When Ca2Rh2Zn (Immm) is calculated with r2SCAN, the density is 5.823 g/cm³, the mean distance to the nearest neighbour is 2.710 Å, the lattice constant a is 4.080 Å, the lattice constant b is 5.673 Å, the lattice constant c is 8.657 Å and the mean distance from the Rh site to its 4 nearest neighbours is 2.678 Å.

We ran PBEsol on Zn3STe2 (P3m1) and found that its density is 5.358 g/cm³, its mean distance to the nearest neighbour is 2.473 Å, its lattice constant a is 4.126 Å, its lattice constant c is 20.33 Å and its mean distance from the Zn site to its 4 nearest neighbours is 2.535 Å.

When Hg2Zn6S7Se (P3m1) is calculated with r2SCAN, the density is 5.302 g/cm³, the mean distance to the nearest neighbour is 2.361 Å, the lattice constant a is 3.907 Å, the lattice constant c is 25.98 Å and the mean distance from the Zn site to its 4 nearest neighbours is 2.369 Å.

When Ca2TiSnO6 (Fm-3m) is calculated with r2SCAN, the density is 4.668 g/cm³, the mean distance to the nearest neighbour is 2.106 Å, the lattice constant a is 7.871 Å and the mean distance from the Ca site to its 12 nearest neighbours is 2.783 Å.

When Ba2FeNi3P8 (P-4m2) is calculated with r2SCAN, the density is 5.095 g/cm³, the mean distance to the nearest neighbour is 2.353 Å, the lattice constant a is 6.566 Å, the lattice constant c is 5.704 Å and the mean distance from the Fe site to its 4 nearest neighbours is 2.195 Å.

When AlAu5P (P4/mmm) is calculated with PBEsol, the density is 14.44 g/cm³, the mean distance to the nearest neighbour is 2.669 Å, the lattice constant a is 4.125 Å, the lattice constant c is 7.049 Å and the mean distance from the Al site to its 12 nearest neighbours is 2.856 Å.

We ran PBEsol on LaF3 (P6_3/mmc) and found that its density is 6.046 g/cm³, its mean distance to the nearest neighbour is 2.394 Å, its lattice constant a is 4.129 Å, its lattice constant c is 7.287 Å and its mean distance from the La site to its 11 nearest neighbours is 2.553 Å. As measured, it has a = 4.149 Å (290 K, Z=2 subcell). As measured, LaF3 (P-3c1) has a density of 5.9 g/cm³ (293 K).

We ran r2SCAN on Cr6SnP (Pm-3) and found that its density is 7.766 g/cm³ and its lattice constant a is 4.622 Å.

When Nb5WCr4 (P4/mmm) is calculated with PBEsol, the density is 9.595 g/cm³, the mean distance to the nearest neighbour is 2.669 Å, the lattice constant a is 3.094 Å, the lattice constant c is 15.48 Å and the mean distance from the Cr site to its 8 nearest neighbours is 2.665 Å.

We ran r2SCAN on YGe2 (C2/m) and found that its density is 5.921 g/cm³, its mean distance to the nearest neighbour is 2.668 Å, its lattice constant a is 10.52 Å, its lattice constant b is 3.912 Å, its lattice constant c is 6.590 Å and its β of the conventional cell is 104.4 °.

When Mg2Pb3SSe4 (R3m) is calculated with HSE06, the density is 5.189 g/cm³, the mean distance to the nearest neighbour is 2.714 Å, the lattice constant a is 4.279 Å, the lattice constant c is 61.63 Å and the mean distance from the Pb site to its 4 nearest neighbours is 2.932 Å.

We ran r2SCAN on Ca2YTe3 (P-3m1) and found that its density is 4.913 g/cm³, its mean distance to the nearest neighbour is 3.134 Å, its lattice constant a is 4.429 Å, its lattice constant c is 10.98 Å and its mean distance from the Te site to its 6 nearest neighbours is 3.145 Å.

We ran PBEsol on cubic K2SnCl6 (-2.25% uniaxial strain along [110]) and found that its density is 2.817 g/cm³, its mean distance to the nearest neighbour is 2.656 Å, its shortest distance from Sn to its first shell of neighbours is 2.433 Å, its longest distance from Sn to its first shell of neighbours is 2.443 Å and its mean transverse strain is 0.610 %. In the lab, unstrained K2SnCl6 (cubic, Fm-3m) shows a density of 2.71 g/cm³.

We ran PBEsol on ZrFe2In5 (I4/mmm) and found that its density is 8.676 g/cm³, its mean distance to the nearest neighbour is 2.776 Å, its lattice constant a is 4.261 Å, its lattice constant c is 16.38 Å and its mean distance from the Fe site to its 12 nearest neighbours is 2.838 Å.

When Ni2CrS4 (I-42m) is calculated with r2SCAN+rVV10, the density is 3.886 g/cm³, the mean distance to the nearest neighbour is 2.139 Å, the lattice constant a is 5.157 Å, the lattice constant c is 9.566 Å and the mean distance from the Ni site to its 4 nearest neighbours is 2.182 Å.

When MnCuCoAl (F-43m) is calculated with r2SCAN, the density is 6.803 g/cm³, the mean distance to the nearest neighbour is 2.530 Å, the lattice constant a is 5.844 Å and the mean distance from the Cu site to its 8 nearest neighbours is 2.530 Å.

We ran r2SCAN on Ba2Hg2PBiO (Cm) (remark: doubtful: the cells may differ in a second way, such as a distortion that only some of them made, so their differences needn't come from the stated change) and found that its density is 7.478 g/cm³, its mean distance to the nearest neighbour is 2.549 Å, its lattice constant a is 13.02 Å, its lattice constant b is 4.492 Å, its lattice constant c is 7.422 Å and its β of the conventional cell is 107.5 °.

We ran PBEsol on RhAgRu6 (P2/m) and found that its density is 12.33 g/cm³, its mean distance to the nearest neighbour is 2.631 Å, its lattice constant a is 4.652 Å, its lattice constant b is 2.681 Å, its lattice constant c is 8.958 Å and its β of the conventional cell is 100.0 °.

When CSe2 (P42/mnm) (at 1 GPa) is calculated with HSE06+D3, the density is 3.226 g/cm³, the mean distance to the nearest neighbour is 1.683 Å and the shortest distance from C to another atom is 1.683 Å.

When Na2AlScTe4 (P2/m) is calculated with PBEsol, the density is 4.744 g/cm³, the mean distance to the nearest neighbour is 2.928 Å, the lattice constant a is 7.228 Å, the lattice constant b is 4.071 Å, the lattice constant c is 7.829 Å and the β of the conventional cell is 107.3 °.

When La2MnAlO6 (R-3) is calculated with r2SCAN, the density is 6.586 g/cm³, the mean distance to the nearest neighbour is 2.024 Å, the lattice constant a is 5.478 Å, the lattice constant c is 13.26 Å and the mean distance from the Mn site to its 6 nearest neighbours is 1.996 Å.

When ZrCu6Al (P4/mmm) is calculated with r2SCAN, the density is 7.763 g/cm³, the mean distance to the nearest neighbour is 2.566 Å, the lattice constant a is 3.995 Å, the lattice constant c is 6.694 Å and the mean distance from the Cu site to its 12 nearest neighbours is 2.680 Å.

We ran r2SCAN on Co4Pd3Ru (Immm) and found that its density is 10.44 g/cm³, its mean distance to the nearest neighbour is 2.564 Å, its lattice constant a is 3.772 Å, its lattice constant b is 3.812 Å, its lattice constant c is 14.52 Å and its mean distance from the Ru site to its 12 nearest neighbours is 2.700 Å.

We ran r2SCAN on ZrTi2Si3 (I4/mmm) and found that its density is 4.375 g/cm³, its mean distance to the nearest neighbour is 2.548 Å, its lattice constant a is 3.744 Å, its lattice constant c is 29.37 Å and its mean distance from the Ti site to its first shell of neighbours is 2.582 Å.

When MgCoIrSn (F-43m) (-3% biaxial strain in the (110) plane) is calculated with PBEsol, the density is 11.47 g/cm³, the mean distance to the nearest neighbour is 2.590 Å, the shortest distance from Ir to its first shell of neighbours is 2.602 Å, the longest distance from Ir to its first shell of neighbours is 2.693 Å and the strain normal to the (110) plane is 2.460 %.

We ran r2SCAN on AgZn5 (P4/mmm) and found that its density is 8.181 g/cm³, its mean distance to the nearest neighbour is 2.698 Å, its lattice constant a is 2.796 Å, its lattice constant c is 11.29 Å and its shortest distance from Ag to another atom is 2.796 Å.

When AgAu2Fe4 (Cmmm) is calculated with PBEsol, the density is 12.21 g/cm³, the mean distance to the nearest neighbour is 2.511 Å, the lattice constant a is 2.896 Å, the lattice constant b is 23.87 Å, the lattice constant c is 2.853 Å and the mean distance from the Ag site to its 14 nearest neighbours is 2.797 Å.

When Ta2Ni12Si7 (P-3) is calculated with r2SCAN, the density is 8.441 g/cm³, the mean distance to the nearest neighbour is 2.284 Å, the lattice constant a is 9.076 Å, the lattice constant c is 3.483 Å and the mean distance from the Ta site to its 20 nearest neighbours is 2.992 Å.

We ran r2SCAN on CaBi2NbO6 (R3) and found that its density is 7.452 g/cm³, its mean distance to the nearest neighbour is 2.121 Å, its lattice constant a is 6.023 Å, its lattice constant c is 13.77 Å and its mean distance from the Nb site to its 6 nearest neighbours is 2.053 Å.

When SnBi2PbO6 (R3) is calculated with PBEsol, the density is 8.811 g/cm³, the mean distance to the nearest neighbour is 2.173 Å, the lattice constant a is 5.954 Å, the lattice constant c is 30.93 Å and the mean distance from the Sn site to its 6 nearest neighbours is 2.104 Å.

We ran r2SCAN on Bi2VAlO6 (P4/mmm) and found that its density is 8.769 g/cm³, its mean distance to the nearest neighbour is 2.044 Å, its lattice constant a is 5.454 Å, its lattice constant c is 3.768 Å and its mean distance from the V site to its 6 nearest neighbours is 1.946 Å.

When InBi3Se2Te4 (Imm2) is calculated with r2SCAN, the density is 7.460 g/cm³, the mean distance to the nearest neighbour is 3.033 Å, the lattice constant a is 4.350 Å, the lattice constant b is 6.281 Å, the lattice constant c is 22.98 Å and the mean distance from the Bi site to its 6 nearest neighbours is 3.145 Å.